DFT results

GGA-PBEsol run on Al3 Cu6 Nb1 Ti2 [P4/mmm], -0.5% biaxial strain in the (001) plane finished: electronic density of states near the Fermi level (within about 0.4 eV) = 0.615 states/eV per atom, spin polarization around the Fermi energy = 0.70 %, largest atomic spin magnetic moment = 0.424 μB, E_strained − E_unstrained = 0.346 meV/atom, average of the two in-plane principal stresses (tension taken as positive) = -0.778 GPa
SCAN+rVV10 run on ordered V₂CSn₀.₅Ge₀.₅ [P-6m2] (remark: doubtful: it includes the strain energy of another functional's geometry) finished: E_f = -0.5 eV atom⁻¹
PET-OMat-S (machine-learned potential) run on Fe1 Ga1 Mn1 Mo1 [F-43m] finished: lowest optical-branch frequency at the BZ center (negative for an imaginary mode) = 138.7 cm^-1
MACE-MPA-0 (machine-learned potential) run on Al1 B1 P1 Sb1 [Pm] finished: Debye temperature from elastic constants = 341.4 K
HLE16 run on ordered Al₂SiSe₀.₅S₀.₅ [P1] (remark: doubtful) finished: average ε_∞ = 7.925, static refractive index n(0) averaged over directions = 2.815
GW (G₀W₀@r²SCAN) run on ScZn3AlO6 [R3m], at 4.5 GPa finished: calculated bandgap = 4.3 eV
revTPSS run on Ti5CrMn6 [Immm], +3% uniaxial strain along [010] finished: calculated bandgap = 0.0 eV
WC run on Ag2 Au1 Sn1 [P4/mmm] finished: electronic density of states near the Fermi level (within about 0.2 eV) = 0.315 states/eV per atom, mean Fermi velocity ⟨v_F⟩ = 11.10 10⁵ m/s
vdW-DF2 run on hafnium tungstate [P-3m1] finished: elastic stiffness coefficient c13 = 22.98 GPa, elastic stiffness coefficient c33 = 20.10 GPa, elastic stiffness coefficient c44 = 12.59 GPa, Voigt-Reuss-Hill Poisson ratio ν_VRH = 0.298
r²SCAN run on Ag1 Bi2 Sn1 Te4 [P2/m], at 4 GPa finished: maximum first-shell Bi–neighbour separation r_max = 3.167 angstrom, volumetric change = -6.759 %
r²SCAN run on scheelite-type lutetium orthovanadate [I4₁/a], -1.2% biaxial strain in the (110) plane finished: conduction-band effective mass = 2.31 m0
r²SCAN+rVV10 run on InB4N2P3 [R3m] finished: electronic density of states near the Fermi level (within about 0.2 eV) = 0.114 states/eV per atom
r²SCAN+rVV10 run on Hf3 S5 Te1 [P3m1], +3.6% biaxial strain in the (0001) plane, other dimensions held (remark: doubtful: the gap is so narrow that the bands may be crossed or inverted) finished: calculated bandgap = 0.1 eV
r²SCAN run on Co1 La2 Mg1 O6 [R-3], -0.8% uniaxial strain along [0001] finished: cell parameter a = 5.485 angstrom, lattice parameter c = 13.07 angstrom, D_calc = 6.689 g/cm³, mean NN distance = 2.002 angstrom, minimum distance from Co to its nearest neighbors = 1.871 angstrom, maximum first-shell Co–neighbour separation r_max = 1.871 angstrom
r²SCAN run on CaPd2GeSi [P4/nmm] finished: E_f = -0.7 eV atom⁻¹
r²SCAN+rVV10 run on NbSn4S8Se2 [P3m1] finished: cell parameter a = 3.637 angstrom, lattice parameter c = 29.99 angstrom, D_calc = 4.746 g/cm³, mean NN distance = 2.571 angstrom, minimum distance from Se to its nearest neighbors = 2.642 angstrom, maximum first-shell Se–neighbour separation r_max = 2.660 angstrom
MACE-MPA-0 (machine-learned potential) run on Cu2 Rh1 Ti1 [I4/mmm] finished: elastic stiffness coefficient c44 = 116.8 GPa, Voigt-Reuss-Hill Poisson ratio ν_VRH = 0.335
HSE06+BSE run on F6 In1 Tl1 [R-3] finished: binding energy of the first direct exciton = 1.086 eV, excitation energy of the lowest-lying bright excitonic state = 3.740 eV, index of refraction at 589 nm (excitons included) = 1.637
GGA-PBEsol run on O7 Si2 V1 Zr1 [C2], spins alternating (001) planes finished: largest atomic spin magnetic moment = 2.493 μB, energy relative to the solution obtained from ferromagnetic initial spins = -0.63 meV per V atom
WC run on Mn1 Ru3 V2 [P4/mmm] (remark: not the ground state) finished: electronic density of states near the Fermi level (within about 0.2 eV) = 0.818 states/eV per atom, spin polarization around the Fermi energy = 23.14 %, largest atomic spin magnetic moment = 3.276 μB
GGA-PBEsol run on Al1 Cr2 O6 Sc1 [R3], -0.8% uniaxial strain along [0001] finished: mean atomic volume = 10 A^3/atom
r²SCAN+D3(BJ) run on ordered In₀.₆₂₅Ga₀.₃₇₅Se₀.₈₇₅S₀.₁₂₅ [P3m1], +2.4% biaxial strain in the (0001) plane finished: E_strained − E_unstrained = 8.869 meV/atom, average of the two in-plane principal stresses (tension taken as positive) = 2.149 GPa
vdW-DF run on Al1 F1 Te1 [P-1] finished: calculated lowest direct band-gap energy E_dir = 2.338 eV
r²SCAN run on Al4 Ca1 Mg1 [F-43m] finished: lowest optical-branch frequency at the BZ center (negative for an imaginary mode) = 155.8 cm^-1